Simulation summary

At the HSE06 level, Ba6Sc2Ti4O17 in P63/mmc shows a calculated bandgap energy of 4.28 eV.
According to HSE06, InAlP2 in P-4m2 has a calculated bandgap energy of 2.26 eV. In experiments on Al0.5In0.5P (alloy, F-43m), the smallest direct gap is 2.61 eV (film, 6e+17 carriers per cm³, p-type cladding layer in laser structure, photoreflectance).
According to HSE06, Si₃N₄ in R-3, no. 148 has a calculated bandgap energy of 4.66 eV. As measured, Si3N4 (amorphous) has a band gap of 5.0 eV (298 K).
At the HSE06 level, ordered NaSn₀.₅Ge₀.₅P in Pm, no. 6 shows a calculated bandgap energy of 1.10 eV.
At the HSE06 level, Fe₂TaAl in I4/mmm, no. 139 shows a calculated bandgap energy of 1.52 eV.
According to HSE06 with spin-orbit coupling, CuGe₂P₃ in Cc, no. 9 has a calculated bandgap energy of 0.63 eV. As measured, CuGe2P3 (phase not stated) has a band gap of 0.9 eV (298 K).
At the HSE06 level, Sm2O2(CO3) in Pbcn (remark: 4f levels left out) shows a calculated bandgap energy of 6.04 eV.
At the r2SCAN level, Al₄₇PbSi₁₆ in I4/mmm, no. 139 shows a calculated bandgap energy of 0.00 eV.